Calculated properties

With rev-vdW-DF2, we obtain for atomic H adsorbed on Ru(0001) precovered with 1.3 cymene per nm² (1.59 nm² cell, cymene: p-cymene) a shortest H–Ru bond length between adsorbate and surface of 1.89 Å.